Calculated properties

We ran DFT-r2SCAN on the Ni$_2$Fe(102) surface [I4/mmm] and found that its specific surface energy is 2.4 J/m2.
When the Sn$_5$PoTe$_4$(110) surface [I4mm] is calculated with r²SCAN+rVV10, the specific surface energy is 0.3 J/m2.